Computed values

Zr2InN (P63/mmc, #194), +1% biaxial strain in the (11-20) plane by r2SCAN -> lowest optical-branch frequency at the BZ center (negative for an imaginary mode) 63.45 1/cm
BaMgAlSn2 (I-4m2, #119), +1.5% shear strain between [001] and [100] by PET-MAD-S 1.6 (machine-learned potential) -> lowest optical-branch frequency at the BZ center (negative for an imaginary mode) 46.99 1/cm
Mg5Y (Cmmm, #65), +2.4% shear strain between [001] and [100] by MEAM (force field) -> lowest optical-branch frequency at the BZ center (negative for an imaginary mode) 110.8 1/cm
AgScO2 (R-3m, #166) by PBEsol -> lowest optical-branch frequency at the BZ center (negative for an imaginary mode) -301.2 1/cm
rhombohedral boron nitride, at 4.5 GPa by LDA -> lowest optical-branch frequency at the BZ center (negative for an imaginary mode) 694.7 1/cm
Ga4NAs2P (R3m) by r2SCAN -> lowest optical-branch frequency at the BZ center (negative for an imaginary mode) 54.49 1/cm
Cd2MgZn3Se6 (P1, #1), on the lattice of Cd2MgZn3S6 by r2SCAN -> lowest optical-branch frequency at the BZ center (negative for an imaginary mode) 19.62 1/cm, average high-frequency dielectric constant 5.973, n_avg (long-wavelength limit, mean over directions) 2.444
SrN6 (Fddd, #70) by r2SCAN -> lowest optical-branch frequency at the BZ center (negative for an imaginary mode) 56.98 1/cm, average high-frequency dielectric constant 2.839, n_avg (long-wavelength limit, mean over directions) 1.685
Y5Si (C2/m) by PET-OMat-S (machine-learned potential) -> lowest optical-branch frequency at the BZ center (negative for an imaginary mode) 39.31 1/cm
ordered SrSe0.8Te0.2 (Immm, #71), on the lattice of Ba5Se4Te by r2SCAN -> lowest optical-branch frequency at the BZ center (negative for an imaginary mode) 41.41 1/cm, average high-frequency dielectric constant 4.573, n_avg (long-wavelength limit, mean over directions) 2.138
Hf2N2Se (Immm) by LDA -> lowest optical-branch frequency at the BZ center (negative for an imaginary mode) 48.79 1/cm, average high-frequency dielectric constant 8.716, n_avg (long-wavelength limit, mean over directions) 2.952
LiNbO3-type zinc metatitanate, -4.5% uniaxial strain along [0001] by PBEsol -> lowest optical-branch frequency at the BZ center (negative for an imaginary mode) 122.3 1/cm, average high-frequency dielectric constant 6.360, n_avg (long-wavelength limit, mean over directions) 2.522, signed birefringence (n_ε − n_ω) -0.189